First-principles data

[r²SCAN] Mg-Zr co-doped wurtzite AlN with 12.5% Mg and 12.5% Zr on the cation sites, stress-free, one quasi-random Al36Mg6Zr6N48 cell (remark: not checked against measurements): a lattice parameter = 3.218 Å, lattice constant c = 5.014 Å
[LDA] HfO₂ (polar orthorhombic Pca2₁) doped with Ca on 3.12% of the cation sublattice and charge-balanced by vacancies on 1.56% of O sites, (111) film at +1% biaxial strain, one quasi-random Hf31CaO63 cell, uniform polarization reversal with oxygen crossing the cation planes, through Pbcm (remark: not checked against measurements): switching barrier Eb = 167.3 meV per formula unit, energy of the polarization-reversed state with respect to the starting state, for a fixed dopant arrangement = -0.4 meV per formula unit, spontaneous polarization Ps (half the switched charge along c) = 67.2 μC/cm2
[HSE] NbNiP₂ (Pnma), r2SCAN structure, axes b < a < c: ρ₀λ product along a (constant mean free path approximation) = 22.0 ×10⁻¹⁶ Ω m², resistivity–mean free path product for transport along b, constant-λ approximation = 28.2 ×10⁻¹⁶ Ω m², (ρ₀λ)_c, constant mean free path = 31.2 ×10⁻¹⁶ Ω m², ρ0λ from the directionally averaged conductivity in the constant-mean-free-path approximation = 26.5 ×10⁻¹⁶ Ω m²
[transition-state theory on optB88-vdW//r²SCAN+rVV10 (no better than guessing on published processes)] W(110) (bare) against a-Si₃N₄ terminated by NH₂ at 4.3 per nm² and NH at 4.3 per nm², initial uptake of tricarbonyl(cycloheptatriene)molybdenum after the inhibitor acetic acid (100 Pa; a layer with a one-molecule gap in each cell wherever it stays), precursor at 10 Pa (remark: r2SCAN+rVV10 missed its lab check on sticking probabilities; first steps on ideal surfaces, not a film's selectivity; one patch of a glass that a learned potential made; the slab has a lower form; this approach missed its lab check on selectivity; uptake on Si3N4 is rough; uptake on W(110) is rough): log10 of the uptake selectivity for W(110) over Si₃N₄ (ratio of rates) at 150 °C = -10.2, log10 of the uptake selectivity for W(110) over Si₃N₄ (ratio of rates) at 250 °C = -8.9, log10 of the uptake selectivity for W(110) over Si₃N₄ (ratio of rates) at 350 °C = -8.0
[r²SCAN] ruthenium incorporated on the aluminum sublattice at the Σ5 (310) symmetric tilt grain boundary about [001] in CsCl-type NiAl, 1.29 solute atoms per nm²: minimum Ru–Al separation = 2.37 Å, minimum Ru–Ni separation = 2.58 Å, change in grain boundary normal expansion with respect to the clean boundary = 0.00 Å
[GGA-PBEsol] sulfur on Al sites in the RuAl(110) / Ta-terminated WC-type TaN(0001) coincidence interface, one solute atom per 1.51 nm², matched at 6:10 surface cells, rotated by 24.7°, TaN strained by 1.6% and -0.5% (remark: not checked against measurements; an idealized interface, with no sites tried inside the TaN): minimum segregation energy over all sites, relative to a substitutional site in bulk RuAl (negative if bound) = -1.06 eV
[LAK on r²SCAN geometries] amorphous InGaZnO₄, In atom (bonded to 5 O; 2.48 Å from the defect) at interstitial H (charge +1; as a hydroxyl; nearest metals In at 2.5 Å, In at 2.7 Å, In at 2.7 Å, Ga at 2.7 Å and Ga at 2.8 Å) (remark: such values missed their lab check, which had only other elements; a learned potential made the glass): ¹¹⁵In quadrupolar coupling constant C_Q = -286 MHz
[r²SCAN+rVV10] wurtzite GaN with Mg on 25% of the cation sites and Zr on 25% of the cation sites, stress-free, one quasi-random Ga24Mg12Zr12N48 cell, uniform polarization reversal through the layered hexagonal structure (remark: not checked against measurements): switching barrier Eb = 119.9 meV per formula unit, energy of the polarization-reversed state with respect to the starting state, for a fixed dopant arrangement = -0.4 meV per formula unit, spontaneous polarization Ps (half the switched charge along c) = 106.0 μC/cm2
[r²SCAN+rVV10] pseudomorphic Nb on clean TaC(100) (remark: this method missed its lab check on wetting): formation energy per atom of monolayer 1 relative to the unstrained bulk metal (negative = wetting) = 0.50 eV, Δγ = (EML/sub − E_sub − N E_bulk)/A = 0.80 J/m^2, first-layer binding energy per atom with respect to isolated gas-phase atoms (positive if bound) = 6.26 eV
[r²SCAN] CoAl (cobalt aluminide) (Pm3̄m), diffusion of interstitial S, at the highest saddle for diffusion in three dimensions, S next to 2 Co and 3 Al (remark: run without spin, though r2SCAN would give the crystal moments): lower vibrational energy ħω of S perpendicular to the migration path (host atoms fixed) = 62 meV, energy ħω of the higher of the two S modes transverse to the diffusion path (frozen lattice) = 68 meV
[TASK] an O vacancy near the interface of amorphous Al2O3 on amorphous InGaZn4O7, 5.0 Å into the amorphous InGaZn4O7 from interface 1, at a site bonded to 1 Ga + 3 Zn (remark: one site in one model; a metastable level in HSE06; the glass itself may hold the carrier; includes a wider rearrangement of the stack; the same calculation in HSE06 missed its lab check): +1/0 trap level above the valence band edge of amorphous InGaZn₄O₇ = 0.29 eV
[binary-encounter-Bethe (BEB) theory on Hartree-Fock orbitals with an ωB97M-V threshold] gaseous GaCl(AsH3), name: (arsine)chlorogallium (remark: not checked against measurements): Maxwell-averaged electron ionisation rate coefficient ⟨σv⟩ at Te = 2 eV = 4.5e-16 m³/s, Maxwell-averaged electron ionisation rate coefficient ⟨σv⟩ at Te = 3 eV = 3.4e-15 m³/s, Maxwell-averaged electron ionisation rate coefficient ⟨σv⟩ at Te = 5 eV = 2e-14 m³/s, Maxwell-averaged electron ionisation rate coefficient ⟨σv⟩ at Te = 10 eV = 9.5e-14 m³/s
[ωB97M-V//r²SCAN+rVV10] non-crystalline HfO₂ with 6.7 surface OH groups per square nanometer, reaction Hf(NMe2)4 → HfC8H24N4(H)* (in which the surface's O-H bond parts, with what it took from the surface in brackets; Hf(NMe2)4 = tetrakis(dimethylamido)hafnium) at a full inhibitor layer of hexanethiol (bound by HexSH + OH* → C6H13S* + H2O; 4.2 per nm²), 1.19 nm² cell (remark: not checked against measurements; one patch of a glass that a learned potential made; other bonds change too): energy change of reaction from isolated reactants to adsorbed products = -0.79 eV
[PBEsol on rescaled r²SCAN geometries] Al₃Sc (scandium trialuminide) (Pm3̄m), freestanding 0.71-nm-thick (111)-oriented thin film, 3 atomic layers, with 3.5 F atoms/nm² adsorbed in an ordered layer on the top face: N(EF) per atom of the conductor = 0.426 states/(eV atom)
[transition-state theory on rev-vdW-DF2//r²SCAN+rVV10] amorphous SiO2 with 4.1 OH per nm², RuO4 adsorbed on a full inhibitor layer of trimethoxy(propyl)silane (bound by Si(nPr)(OMe)3 + H* → SiC5H13O2* + CH4O; 2.8 per nm²), less one molecule per cell,, 1.45 nm² cell (remark: not checked against measurements; one patch of a glass that a learned potential made; the slab has a lower form; with estimated vibrations): Arrhenius activation energy of molecular desorption at 250 °C = 0.43 eV, log10 k_des (k_des in s⁻¹) for desorption of the intact molecule at 150 °C = 10.2, log10 k_des (k_des in s⁻¹) for desorption of the intact molecule at 250 °C = 11.2, log10 k_des (k_des in s⁻¹) for desorption of the intact molecule at 350 °C = 11.9
[r²SCAN+rVV10] perovskite compound CaTiO₃, (110) film at +2% biaxial strain, space group Pna21, pseudocubic axes a ≤ b (remark: not checked against measurements): average polar displacement of Ti along a = 0.000 Å, average b-axis polar displacement of titanium atoms = 0.000 Å, avg. Ti polar shift ∥ c = 0.098 Å